DFT results

We ran DFT (r2SCAN) on ZnTi3V2N6 (space group Pc) and found that its net magnetic moment μ is 0.00 μB per atom.